{"formula": "Ti4Nb3", "sg": "I4/mmm", "xc": "r²SCAN", "N_3d(EF) of Ti in states/(eV·Ti atom)": 1.07, "N_4d(EF) of Nb in states/(eV·Nb atom)": 0.91}
{"formula": "Zr3SbSe8", "sg": "R-3m", "xc": "r2SCAN+rVV10", "N_4d(EF) of Zr in states/(eV·Zr atom)": 0.19, "N_5s(EF) of Sb in states/(eV·Sb atom)": 0.37, "N_5p(EF) of Sb in states/(eV·Sb atom)": 0.038, "N_4p(EF) of Se in states/(eV·Se atom)": 0.15}
{"formula": "NbV2", "sg": "P63/mmc", "xc": "r²SCAN", "N_4d(EF) of Nb in states/(eV·Nb atom)": 0.47, "N_3d(EF) of V in states/(eV·V atom)": 0.80}
{"formula": "Ca4MgRh", "sg": "C2/c", "xc": "r²SCAN", "N_3d(EF) of Ca in states/(eV·Ca atom)": 0.50, "N_4d(EF) of Rh in states/(eV·Rh atom)": 0.20}
{"formula": "Ti3RhIr2Ga3", "sg": "P-62m", "xc": "r²SCAN", "N_3d(EF) of Ti in states/(eV·Ti atom)": 0.25, "N_4d(EF) of Rh in states/(eV·Rh atom)": 0.099, "N_5d(EF) of Ir in states/(eV·Ir atom)": 0.053, "N_4s(EF) of Ga in states/(eV·Ga atom)": 0.006, "N_4p(EF) of Ga in states/(eV·Ga atom)": 0.10}
{"formula": "La3FeC4", "sg": "C2/m", "xc": "r²SCAN", "N_5d(EF) of La in states/(eV·La atom)": 0.52, "N_4f(EF) of La in states/(eV·La atom)": 0.068, "N_3d(EF) of Fe in states/(eV·Fe atom)": 0.45, "N_2p(EF) of C in states/(eV·C atom)": 0.12}
{"formula": "PbNb3S6", "sg": "P63/mcm", "xc": "r²SCAN", "N_6s(EF) of Pb in states/(eV·Pb atom)": 0.003, "N_6p(EF) of Pb in states/(eV·Pb atom)": 0.091, "N_4d(EF) of Nb in states/(eV·Nb atom)": 0.77, "N_3p(EF) of S in states/(eV·S atom)": 0.077}
{"formula": "CuCdF6", "sg": "R-3", "xc": "r²SCAN", "N_3d(EF) of Cu in states/(eV·Cu atom)": 0.48, "N_4d(EF) of Cd in states/(eV·Cd atom)": 0.061, "N_2p(EF) of F in states/(eV·F atom)": 0.18}
{"formula": "Ca5Ga2Al", "sg": "I4/mcm", "xc": "r²SCAN", "N_3d(EF) of Ca in states/(eV·Ca atom)": 0.36, "N_4s(EF) of Ga in states/(eV·Ga atom)": 0.007, "N_4p(EF) of Ga in states/(eV·Ga atom)": 0.76, "N_3p(EF) of Al in states/(eV·Al atom)": 0.52}
{"formula": "Mg5Cu6Zn", "sg": "Immm", "xc": "r²SCAN", "N_3d(EF) of Cu in states/(eV·Cu atom)": 0.052, "N_3d(EF) of Zn in states/(eV·Zn atom)": 0.007}
{"formula": "MnFeCo2Ga4", "sg": "C2/m", "xc": "r²SCAN", "N_3d(EF) of Mn in states/(eV·Mn atom)": 0.33, "N_3d(EF) of Fe in states/(eV·Fe atom)": 0.60, "N_3d(EF) of Co in states/(eV·Co atom)": 0.44, "N_4s(EF) of Ga in states/(eV·Ga atom)": 0.010, "N_4p(EF) of Ga in states/(eV·Ga atom)": 0.095}
{"formula": "ScCuB", "sg": "Cmcm", "xc": "r²SCAN", "N_3d(EF) of Sc in states/(eV·Sc atom)": 0.46, "N_3d(EF) of Cu in states/(eV·Cu atom)": 0.060, "N_2p(EF) of B in states/(eV·B atom)": 0.21}
{"formula": "La2MgRh4Bi3", "sg": "P-4m2", "xc": "r²SCAN", "N_5d(EF) of La in states/(eV·La atom)": 0.68, "N_4f(EF) of La in states/(eV·La atom)": 0.084, "N_4d(EF) of Rh in states/(eV·Rh atom)": 0.54, "N_6s(EF) of Bi in states/(eV·Bi atom)": 0.023, "N_6p(EF) of Bi in states/(eV·Bi atom)": 0.30}
{"formula": "MoCoSi", "sg": "P2_1/m", "xc": "r²SCAN", "N_4d(EF) of Mo in states/(eV·Mo atom)": 0.92, "N_3d(EF) of Co in states/(eV·Co atom)": 0.64, "N_3p(EF) of Si in states/(eV·Si atom)": 0.056}
{"formula": "MgNiSn2", "sg": "Cmmm", "xc": "r²SCAN", "N_3d(EF) of Ni in states/(eV·Ni atom)": 0.27, "N_5s(EF) of Sn in states/(eV·Sn atom)": 0.061, "N_5p(EF) of Sn in states/(eV·Sn atom)": 0.27}
{"formula": "Pd5InAl2", "sg": "I4/mmm", "xc": "r²SCAN", "N_4d(EF) of Pd in states/(eV·Pd atom)": 0.24, "N_5s(EF) of In in states/(eV·In atom)": 0.14, "N_5p(EF) of In in states/(eV·In atom)": 0.29, "N_3p(EF) of Al in states/(eV·Al atom)": 0.39}
{"formula": "AgPoBr4", "sg": "Cccm", "xc": "r2SCAN+rVV10", "N_4d(EF) of Ag in states/(eV·Ag atom)": 0.033, "N_6p(EF) of Po in states/(eV·Po atom)": 0.53, "N_4p(EF) of Br in states/(eV·Br atom)": 0.084}
{"formula": "Co3NiN", "sg": "Pm-3m", "xc": "r²SCAN", "N_3d(EF) of Co in states/(eV·Co atom)": 1.06, "N_3d(EF) of Ni in states/(eV·Ni atom)": 1.45, "N_2p(EF) of N in states/(eV·N atom)": 0.15}
{"formula": "Sr2Ni4InSn3", "sg": "P-4m2", "xc": "r²SCAN", "N_4d(EF) of Sr in states/(eV·Sr atom)": 0.51, "N_3d(EF) of Ni in states/(eV·Ni atom)": 0.66, "N_5s(EF) of In in states/(eV·In atom)": 0.046, "N_5p(EF) of In in states/(eV·In atom)": 0.51, "N_5s(EF) of Sn in states/(eV·Sn atom)": 0.048, "N_5p(EF) of Sn in states/(eV·Sn atom)": 0.53}
{"formula": "Ni5Ir4Si4", "sg": "I4/m", "xc": "r²SCAN", "N_3d(EF) of Ni in states/(eV·Ni atom)": 0.68, "N_5d(EF) of Ir in states/(eV·Ir atom)": 0.66, "N_3p(EF) of Si in states/(eV·Si atom)": 0.22}
{"formula": "InSn3Se4", "sg": "P4/mmm", "xc": "r2SCAN+rVV10", "N_5s(EF) of In in states/(eV·In atom)": 0.38, "N_5p(EF) of In in states/(eV·In atom)": 0.11, "N_5s(EF) of Sn in states/(eV·Sn atom)": 0.025, "N_5p(EF) of Sn in states/(eV·Sn atom)": 0.065, "N_4p(EF) of Se in states/(eV·Se atom)": 0.12}
{"formula": "MoNi2Pd5", "sg": "Pbam", "xc": "r²SCAN", "N_4d(EF) of Mo in states/(eV·Mo atom)": 1.55, "N_3d(EF) of Ni in states/(eV·Ni atom)": 0.75, "N_4d(EF) of Pd in states/(eV·Pd atom)": 0.46}
{"formula": "NbPd5Cu2", "sg": "I4/mmm", "xc": "r²SCAN", "N_4d(EF) of Nb in states/(eV·Nb atom)": 0.59, "N_4d(EF) of Pd in states/(eV·Pd atom)": 0.14, "N_3d(EF) of Cu in states/(eV·Cu atom)": 0.13}
{"formula": "ZrIr3Al2", "sg": "P4/mmm", "xc": "r²SCAN", "N_4d(EF) of Zr in states/(eV·Zr atom)": 0.60, "N_5d(EF) of Ir in states/(eV·Ir atom)": 0.22, "N_3p(EF) of Al in states/(eV·Al atom)": 0.099}